Calculated properties

Gd3ZrO in Pm-3m by r2SCAN meta-GGA (remark: the crystal is unstable) → −ΔE for reaction with Mg(s) 0.45 eV per Mg atom
WTi3O in Pm-3m, No. 221 by r2SCAN meta-GGA (remark: the crystal is unstable) → −ΔE for reaction with Mg(s) 3.45 eV per Mg atom
Ta6C2N in P-31m, No. 162 by r2SCAN+rVV10 → −ΔE for reaction with Mg(s) 0.00 eV per Mg atom, first-step magnesium uptake by weight of starting material 0.0 %
Sc2YTe3 in P63/mmc, No. 194 by r2SCAN+rVV10 (remark: the crystal is unstable) → −ΔE for reaction with Mg(s) 0.11 eV per Mg atom
Al3Zr in P63/mmc, No. 194 by r2SCAN meta-GGA → −ΔE for reaction with Mg(s) 0.00 eV per Mg atom, first-step magnesium uptake by weight of starting material 0.0 %
YNaC3 in Pmmn, No. 59 by r2SCAN meta-GGA (remark: the crystal is unstable) → −ΔE for reaction with Mg(s) 0.02 eV per Mg atom
Sc3YO in P21/c, No. 14 by r2SCAN meta-GGA (remark: the crystal is unstable) → −ΔE for reaction with Mg(s) 1.01 eV per Mg atom
Hf6NiAlSb in P-62c by r2SCAN meta-GGA → −ΔE for reaction with Mg(s) 0.00 eV per Mg atom, first-step magnesium uptake by weight of starting material 0.0 %
BeZrSi in P63/mmc, No. 194 by r2SCAN meta-GGA → −ΔE for reaction with Mg(s) 0.00 eV per Mg atom, first-step magnesium uptake by weight of starting material 0.0 %
Y3Ni2IrAl3 in P-62m by r2SCAN meta-GGA (remark: the crystal is unstable) → −ΔE for reaction with Mg(s) 0.95 eV per Mg atom
Ir2Mg2B in Immm, No. 71, species: Mg, start: crystal by DFT (PBEsol) → −ΔE for reaction with Mg(s) 0.05 eV per Mg atom, first-step magnesium uptake by weight of starting material 28.9 %
YKC3 in Pmmn, No. 59 by r2SCAN meta-GGA (remark: the crystal is unstable) → −ΔE for reaction with Mg(s) 0.01 eV per Mg atom